DFT results

crystal, space group, functional, computed E_gap [eV]
KSrNbO4, P4/nmm, HSE06 hybrid DFT, 2.84
LiYSe2, Cm, r2SCAN+rVV10, 1.10